Computed values

crystal & symmetry & system & method & result \\
\hline
HfSnS$_{4}$ & C2/m, #12 & ultrathin sheet, 2 layers & LDA & ionization potential (IP) 6.68 eV \\
IrPdGe & P31m, #157 & As-on-Ge substitution ($\mathrm{As_{Ge}}$) (next to 3 Ir and 6 Pd), 1 in 9 & PBE & unit-cell parameter a 6.469 Å; unit cell dimension c 3.842 Å; avg. dopant–NN distance (9 neighbors) 2.670 Å; relative change in volume per atom 0.129 % \\